DFT results

r2SCAN predicts that a (201)-oriented surface of CdAg4Sr (Cmmm, No. 65) has a surface energy γ of 0.79 J m-2.

r2SCAN predicts that the (10-11) surface of Ni2P (P-62m) (no spin) has a surface energy γ of 1.23 J m-2.